First-principles data

compound  space group  theory  remark  Ti$_{6}$As$_{2}$O–Ti$_{6}$P$_{2}$O mixing energy (C2/m endmembers as reference) [meV atom⁻¹]
monoclinic Ti$_{6}$AsPO  Cm, no. 8  HSE06  doubtful: it includes the strain energy of another functional's geometry  1.019